Simulation summary

We ran r2SCAN+rVV10 on FeSnAs (Pmn2_1) and found that its magnetic moment per atom is 0.00 μB per atom.
When BaBiMnFeO5 (P4/nmm) is calculated with r2SCAN, the magnetic moment per atom is 0.00 μB per atom.
When Fr4MnCl6 (I4/mmm) is calculated with r2SCAN+U+rVV10, the magnetic moment per atom is 0.00 μB per atom.
We ran r2SCAN on ZnHfRuO6 (Pna21) (remark: the magnetic order is undecided) and found that its magnetic moment per atom is 0.00 μB per atom.
We ran r2SCAN on YFeN2 (C2/m) and found that its magnetic moment per atom is 0.00 μB per atom.
When P4S10 (Cc) is calculated with r2SCAN+D4, the magnetic moment per atom is 0.00 μB per atom.
When MnCo2Ga3Ge2 (R-3m) is calculated with r2SCAN (remark: the magnetic order is undecided), the magnetic moment per atom is 0.00 μB per atom.
We ran r2SCAN on magnesium metagermanate (Cc) and found that its magnetic moment per atom is 0.00 μB per atom.
When CaYCuO3 (P2_1/c) is calculated with r2SCAN, the magnetic moment per atom is 0.00 μB per atom.
We ran r2SCAN on AgGaSiO5 (P1) (remark: the magnetic order is undecided) and found that its magnetic moment per atom is 0.04 μB per atom.
We ran r2SCAN+rVV10 on MgSiO2(TeO3) (R-3) and found that its magnetic moment per atom is 0.00 μB per atom.
When Ni2InAlO5 (Cm) is calculated with r2SCAN+U, the magnetic moment per atom is 0.06 μB per atom.
We ran r2SCAN+rVV10 on manganese sulfide (R-3m) and found that its magnetic moment per atom is 0.00 μB per atom.
We ran r2SCAN on D03 Ta3W and found that its magnetic moment per atom is 0.00 μB per atom.
We ran r2SCAN+U on Cu4VO4 (P-1) and found that its magnetic moment per atom is 0.00 μB per atom.
When Nb2Fe (I4/mmm) is calculated with PBEsol, the magnetic moment per atom is 0.23 μB per atom.